First-principles data

We ran r2SCAN meta-GGA on FePtAl2 [P4/mmm] and found that its magnetic moment is 0.00 Bohr magnetons per atom. We ran r2SCAN meta-GGA on AgAlO2 [P63/mmc] and found that its density is 6.29 g/cm3, its formation energy ΔEcp relative to the most competing phases is -59 meV per atom and its E_coh per atom is 5.22 eV atom⁻¹.